According to PBE0-D3(BJ), the gas-phase reaction AlI3 → AlI2 + I (remark: not checked against measurements) has a ΔH_diss(298 K) of the bond of 313.1 kJ mol⁻¹ and an entropy of reaction, ΔS_rxn (T = 298 K, P = 1 bar) of 141 J/(mol K).

According to r2SCAN molecular dynamics, the recoil ejection of TiO from the surface of (100) surface of TiN, initially bare, with 1.4 oxygen atoms added per square nanometer (kick along the outward normal to the group TiO as a whole, which has 5 Ti-N bonds to the surface and whose Ti lies 1.66 Å below the highest atom, 0.71 nm² cell at 0 K, one trajectory after a recoil of 7.891 eV) has a restoring force on TiO at 10.48 fs of 3.41 eV/Å, a restoring force on TiO at 22.87 fs of 4.24 eV/Å, a restoring force on TiO at 38.42 fs of 3.50 eV/Å, a restoring force on TiO at 58.07 fs of 1.78 eV/Å, a restoring force on TiO at 86.14 fs of 0.96 eV/Å and a restoring force on TiO at 119.82 fs of 0.59 eV/Å.

At the r2SCAN meta-GGA level, an O atom (bonded to 1 In and 2 Ga; 3.15 Å from the defect) at an O vacancy holding two H (charge +2; as one H on metal and a hydroxyl; the missing O was bonded to 2 In and 1 Ga; nearest metals Ga at 1.9 Å, In at 2.1 Å, In at 2.2 Å, Ga at 3.2 Å and Ga at 3.2 Å) in amorphous In-Ga-Zn oxide (In:Ga:Zn = 1:3:2) (remark: not checked against measurements; a learned potential made the glass; without the cell's charged background, about 0.2 eV higher per unit of positive charge; with the core hole its sign may differ) shows an initial-state O 1s binding energy relative to the average for oxygen in the defect-free film of 0.58 eV and an initial-state contribution to the O 1s binding energy shift, referenced to the same atom with no defect present of 0.19 eV.

According to r2SCAN ΔSCF on r2SCAN+rVV10 geometries, a surface Hf atom (bonded to 6 O, and to S of the adsorbate; 1.6 Å below the adsorbate-free surface's top heavy atom) beside intact adsorbed thiophene on hydroxylated monoclinic HfO2(-111), with 2.3 terminal OH and 2.3 bridging OH per nm² (coverage 0.76 per nm²) (remark: its lab check passed, but had no case like this; less sure for a transition metal in a compound) has a Hf 4f7/2 chemical shift referenced to the substrate's own Hf 4f7/2 line of 0.20 eV, a Hf 4f7/2 initial-state shift vs. the substrate line of 0.18 eV and a relaxation contribution to the Hf 4f7/2 chemical shift with respect to the substrate peak of 0.02 eV.

According to DFT (PBEsol), Sc on a lattice site in molybdenum (remark: this method missed its lab check) has a formation energy change ΔE_form for a -1.5% hydrostatic change in cell volume of 64 meV, a formation energy change ΔE_form for a +1.5% hydrostatic change in cell volume of -70 meV, a ΔE_f at -2% biaxial strain in the (110) plane of 87 meV, a ΔE_f at +2% biaxial strain in the (110) plane of -105 meV, a strain-induced shift in formation energy, uniaxial stress along [100], ε = -1% of 22 meV and a strain-induced shift in formation energy, uniaxial stress along [100], ε = +1% of -22 meV.

At the DFT (PBEsol) level, La vacancy in LaSi2 in I41/amd (remark: the same calculation in r2SCAN missed its lab check on diffusion in compounds) shows an effective energy of formation of the defect at 300 °C, stoichiometric crystal of 0.91 eV.

At the r2SCAN meta-GGA level, an O atom (bonded to 2 Ga and 1 Zn; 2.60 Å from the defect) at an O vacancy holding one H (charge +1; as H on metal; the missing O was bonded to 3 Ga; nearest metals Ga at 2.0 Å, Ga at 2.4 Å, Ga at 2.5 Å, Ga at 3.1 Å and Zn at 3.5 Å) in gallium zinc oxide (amorphous, 5 Ga per 1 Zn) (remark: such values missed their lab check; a learned potential made the glass) shows a C_Q (e²qQ/h) of ¹⁷O of 2.38 MHz and an electric field gradient asymmetry parameter of 0.58.

At the r2SCAN+rVV10 level, C2H4 adsorbed on Si(100)-(2×1) with one OH and one H per dimer, all OH on the same side of the row (coverage 0.85 per nm², intact) (remark: at best metastable, as a reacted form is lower in r2SCAN+rVV10) shows a net atoms-in-molecules (Bader) charge on the adsorbate of 0.03 e and a change in vacuum level on adsorption of -0.13 eV.

At the HSE06 ΔSCF on r2SCAN geometries level, an Al substitutional on Zr in ordered Hf0.5Zr0.5O2 in Pc (polar orthorhombic phase, Hf and Zr in alternate (001) planes, charge -1, atom: O with 1 Zr at 2.02 Å and 2 Hf at 2.02 to 2.12 Å, 2.8 Å from the defect) (remark: such values missed their lab check) shows an O 1s core-level shift relative to the same site in the perfect crystal of -0.72 eV and an O 1s binding energy minus its site-averaged value in the defect-free lattice of -0.49 eV.

At the rev-vdW-DF2//r2SCAN+rVV10 level, CF2/fluorinated m-ZrO2(-111) (18.0 F nm⁻²) (coverage 0.75 per nm², intact) (remark: not checked against measurements; the surface is metastable, as it has a lower form) shows an E_ad (negative values indicate attraction to the surface) of -0.77 eV.

At the r2SCAN+rVV10 level, Co6 adsorbed on CH3-terminated α-cristobalite SiO2(101) (4.9 Si-CH3/nm²) (lowest form found, unreacted with the surface) (remark: this method missed its lab check; rests on an intact structure that is metastable against reacting with the surface) shows a −E_form per atom of the adsorbed cluster, relative to isolated adatoms (positive = stable) of 2.00 eV, an E_b/n relative to isolated gas-phase atoms (positive = bound) of 2.54 eV, a reaction energy for dissociation into adsorbed fragments of 4 and 2 atoms of 3.97 eV and a reaction energy for dissociation into adsorbed fragments of 3 and 3 atoms of 4.50 eV.

According to r2SCAN with a full core hole, an O atom (neighbours Ga at 1.85 Å (which has 4 O), Zn at 2.05 Å (4 O), Zn at 2.13 Å (5 O), In at 2.15 Å (5 O); 3.01 Å from the defect) at an O vacancy (charge 0; the missing O was bonded to 1 In, 1 Ga and 1 Zn; nearest metals Ga at 1.8 Å, In at 2.1 Å, Zn at 2.4 Å, Ga at 2.8 Å and Ga at 3.2 Å) in InGaZnO4 with an amorphous structure (1 eV broadening, energy scale calibrated to ZnO's measured peak) (remark: such values missed their lab check; a learned potential made the glass; it may ionize in a larger cell) has an energy position of peak 5 of 5 in the O K-edge X-ray absorption near-edge structure of 544.2 eV.

According to r2SCAN meta-GGA, a Zn atom (bonded to 4 O; 3.88 Å from the defect) at an O vacancy (charge +2; the missing O was bonded to 3 In and 2 Zn; nearest metals Zn at 2.2 Å, In at 2.4 Å, In at 2.4 Å, Zn at 2.4 Å and In at 2.6 Å) in indium zinc oxide (amorphous, 1 In per 2 Zn) (remark: such values missed their lab check; a learned potential made the glass) has a nuclear quadrupole coupling constant C_Q of ⁶⁷Zn of 23.5 MHz and an electric field gradient asymmetry parameter of 0.38.

According to r2SCAN meta-GGA, an O atom (bonded to 4 In; 3.27 Å from the defect) at interstitial H (charge +1; as a hydroxyl; nearest metals Ga at 2.4 Å, In at 2.6 Å, In at 2.9 Å, In at 3.1 Å and In at 3.3 Å) in a-In–Ga–Zn–O with cation ratio In:Ga:Zn = 10:1:1 (remark: not checked against measurements; a learned potential made the glass; includes a lasting rearrangement of the glass; without the cell's charged background, about 0.2 eV higher per unit of positive charge; with the core hole its sign may differ) has an initial-state O 1s binding energy relative to the average for oxygen in the defect-free film of 0.01 eV and an initial-state contribution to the O 1s binding energy shift, referenced to the same atom with no defect present of 0.00 eV.

According to optB86b-vdW, the AbC BcA stacking configuration of the parallel PtSe2-on-HfS2 bilayer (sites lettered from the bottom, anions in capitals, strained to a common lattice) (remark: not checked against measurements) has a valence-band maximum (VBM) vs. vacuum above the slab of -5.701 eV and a CBM energy referenced to the top-surface vacuum level of -5.214 eV.

At the DD-r2SCAN level, a P substitutional on Al in alpha-aluminum(III) oxide in R-3c (net spin 1 μB at charge -3 and 0 μB at charge -4) (remark: one charge is never the lowest (negative U); an unsure charge correction) shows a (-4/-3) transition level above the valence band of 8.21 eV and a (-4/-3) transition level below the conduction band of 1.94 eV.

According to r2SCAN+rVV10, the reaction Ga(CH3)3(g) + H* → Ga(CH3)2* + CH4(g) (exchange with a surface group; the molecule's C atom bonds to the surface group's H atom, and the rest of the molecule stays on the surface) at a surface N atom on H-terminated GaN(000-1) (H on three top atoms in four, 1.05 nm² cell) has a net Bader charge of the reacting N atom at the saddle point of -1.60 e, a net Bader charge of the reacting H atom at the saddle point of 0.34 e, a net Bader charge of the reacting Ga atom at the saddle point of 1.43 e and a net Bader charge of the reacting C atom at the saddle point of -0.39 e.

At the ωB97M-V/SMD//B3LYP-D4 level, the first transition state in the aqueous cleavage of the Ga-N bond of Ga(OH)2(H2O)-NHGa(OH)2(H2O) (a cluster model of GaN) by HO2⁻ (keeping its O-O bond) (3 further explicit waters, etchant at 1 mol/L, a path on which the metal first binds the new group; at this point: Ga-O forms and H transfer) shows a bond order (Wiberg) of the Ga–N linkage to the departing fragment of 0.49, an IAO atomic charge at the Ga centre of 1.28 e, an IAO charge on the leaving N of -0.95 e and a Wiberg bond index (WBI) for the incipient Ga–O bond of 0.36.

According to RPBE, Co5 cluster on Al(111) (lowest form found, unreacted with the surface) (remark: the same calculation in r2SCAN+rVV10 missed its lab check; rests on an intact structure that is metastable against reacting with the surface) has a −E_form per atom of the adsorbed cluster, relative to isolated adatoms (positive = stable) of 0.50 eV, an E/atom above the bulk metal of 0.73 eV, an E_b/n relative to isolated gas-phase atoms (positive = bound) of 3.62 eV and a reaction energy for dissociation into adsorbed fragments of 3 and 2 atoms of 0.72 eV.

According to CCSD(T)//PBE0-D3(BJ), the gas-phase reaction La(NHMe)3 → La(NHMe)2 + NHMe (remark: not checked against measurements) has a ΔH_diss(298 K) of the bond of 353.8 kJ mol⁻¹.

At the DD-PBE0 level, chlorine substituting for oxygen in amorphous indium gallium zinc oxide (In:Ga:Zn = 1:1:2) (at an O site originally bonded to Zn at 1.93 Å, Zn at 2.01 Å, In at 2.08 Å, Zn at 2.11 Å) (remark: a learned potential made the glass; not checked against measurements; one site in one model; the ion has left its site, so it's more like an interstitial near a neutral vacancy) shows a (-1/+1) transition level below the conduction band of 0.10 eV.

According to transition-state theory on HSE06-D3(BJ)//r2SCAN+rVV10, MoCl5 adsorbed on a full inhibitor layer of methanesulfonic acid (bound by MeSO3H + NH2* → CH3SO3* + NH3; 3.4 per nm²) on NH2/NH-terminated amorphous Si3N4 (4.3 NH2/nm², 4.3 NH/nm²) (1.16 nm² cell) (remark: not checked against measurements; one patch of a glass that a learned potential made; the slab has a lower form; with estimated vibrations) has a decadic logarithm of the molecular desorption rate constant in s⁻¹ at 250 °C of 11.0 and a decadic logarithm of the molecular desorption rate constant in s⁻¹ at 400 °C of 12.8.

According to B2GP-PLYP-D3(BJ)//ωB97X-D3(BJ), the gas-phase dissociative ionization e⁻ + SiCl2(OMe) → SiCl2 + OCH3⁺ (rearranged) + 2 e⁻ (remark: not checked against measurements) has a 0 K thermochemical threshold energy of 10.28 eV.

At the a collision-limit estimate on r2SCAN-D4//PBE0-D3(BJ) level, the gas-phase reaction [ZnH2]2 → 2 ZnH2 (remark: not checked against measurements) shows a log10 of the upper-bound first-order rate constant (s⁻¹) in the high-pressure limit at 200 °C of 8.9, a log10 of the upper-bound first-order rate constant (s⁻¹) in the high-pressure limit at 300 °C of 10.0 and a log10 of the upper-bound first-order rate constant (s⁻¹) in the high-pressure limit at 400 °C of 10.7.